{"compound": "SiOCH, modeled as methylated amorphous SiO2 with 2.8 Si-CH3 and 1.4 OH per nm²", "system": "reaction O-H* + Si2H6 → O-SiH3* + SiH4, 1.45 nm² of surface per supercell", "method": "r2SCAN+rVV10", "remark": "one patch of a glass that a learned potential made; the slab may have a lower form", "length of the new Si-O bond in the product [Å]": 1.64}
{"compound": "hydroxylated m-ZrO2(-111) with 4.5 bridging OH/nm²", "system": "reaction O-H* + Si(nPr)(OMe)3 → O-Si(nPr)(OMe)2* + MeOH (Si(nPr)(OMe)3 = trimethoxy(propyl)silane), 1.33 nm² of surface per supercell", "method": "r2SCAN+rVV10", "length of the new Si-O bond in the product [Å]": 1.76}
{"compound": "OH/H-terminated Ge(100)-(2×1), one of each per dimer, with all OH groups on the same side of the dimer row", "system": "reaction O-H* + SiH2(NEt2)2 → O-SiH2(NEt2)* + HNEt2 (first ligand exchange), slab model with a 1.28 nm² lateral cell", "method": "r2SCAN+rVV10", "length of the new Si-O bond in the product [Å]": 1.65}
{"compound": "hydroxylated wurtzite ZnO(0001) with 5.6×10¹⁴ cm⁻² bridging OH groups", "system": "reaction O-H* + SiMe3(NMe2) → O-SiMe3* + HNMe2 (first ligand exchange), slab model with a 1.08 nm² lateral cell", "method": "r2SCAN+rVV10", "remark": "the polar slab has an unscreened field", "length of the new Si-O bond in the product [Å]": 1.63}